Simulation summary

gaseous Au(OH)⁻ (doublet, anion of: hydroxogold) was studied in ωB97X-D3(BJ), where its Au–O distance equals 2.113 Å.